ZrCa2Se4 (space group Pbam) / r2SCAN+rVV10 / B/G 2.03 / longitudinal speed of sound 4.49 km/s / transverse wave speed cT 2.45 km/s / average speed of sound 2.73 km/s / Debye characteristic temperature 275 K / κL,min 0.60 W/(m·K)